Mg-Rh-Cu compound Mg<sub>2</sub>RhCu<sub>3</sub> (R-3m, no. 166), (01-15) surface by r2SCAN → vacuum work function 4.17 eV
O<sub>9</sub>Sb<sub>2</sub>Se<sub>3</sub> (P2<sub>1</sub>/c, no. 14) by HSE06 → calculated smallest direct gap 4.55 eV, calculated band gap with SOC 4.51 eV, ρ 4.14 g/cm3, energy relative to competing phases 15 meV/atom